DFT results

HfZr3Au2 (P4mm, no. 99), (110) surface plane, 6.9 Å thick layer; r2SCAN meta-GGA; WF 3.80 eV
Ta3Pd (Cmmm, no. 65), (100) surface plane, 3.4 Å thick layer; DFT (PBEsol); WF 4.41 eV
Fe3Pt2Ni (P4/mmm, no. 123), (110) surface plane, 7.5 Å thick layer; HSE06 hybrid DFT (remark: doubtful); WF 4.66 eV
Ni2Sn3, (0001)-cut slab, around 11 Å in thickness; DFT (PBEsol); WF 4.09 eV